At the r²SCAN level, the (100) surface of SrS3 [P-421m] (16.6 Å film) shows an ionization energy of 5.45 eV.

According to GGA-PBEsol, Sr_{Ca} in CaIrAl₄Si₂ [#123] (1 out of 4) has a density of states within about 0.4 eV of the Fermi level of 0.228 states/eV per atom.

At the HSE level, V_{B}⁰ in Ta₂NbB₆ [#162] (simulation box of 27 atoms) shows a density of states within about 0.4 eV of the Fermi level of 0.234 states/eV per atom.

At the r²SCAN+D3(BJ)-ATM level, a neutral V-on-Zr antisite in a sheet of Zr2VSe6 (36-atom cell) shows a density of states within about 0.4 eV of the Fermi level of 0.374 states/eV per atom, a spin polarisation near the Fermi level of 73.21 %, a net spin moment of the cell of 5.463 μB and a largest spin moment on one atom of 1.486 μB.

According to GGA-PBEsol, Si_{C} in Y₄CTe₂ [#2] (1 out of 5) has a density of states within about 0.4 eV of the Fermi level of 0.662 states/eV per atom.

At the HSE level, Zn₃HgGe₂Te₈ [#5] shows a calculated band gap of 0.68 eV.

At the HSE level, HfZrCoNi [#38] (remark: doubtful: it includes the strain energy of another functional's geometry) shows an energy of formation of -0.27 eV/atom.

According to DFT-LDA, Ti₅Si [#65] has a density of states within about 0.4 eV of the Fermi level of 1.345 states/eV per atom.

According to GGA-PBEsol, Zr3NbTa2Au4 [Amm2] has a longitudinal speed of sound in a polycrystal of 4.169 km/s, a transverse speed of sound in a polycrystal of 1.975 km/s and an elastic Debye temperature of 250.4 K.

At the MACE-MPA-0 (machine-learned potential) level, Y3PdAg2 [P-3m1] shows a volume of 23.5 Å³/atom.

According to HSE12s, MnSb₂O₆(11-20) [#162] (thickness t = 5.2 Å) (remark: doubtful: the cell's symmetry or starting geometry may have kept it from a lower structure) has a net moment of 0.33 μB/atom.

At the HSE level, Ti_{Cr} in MnZnCr₄S₈ [#119] (1 out of 8) (remark: doubtful) shows a calculated widest gap near the Fermi level of 1.514 eV.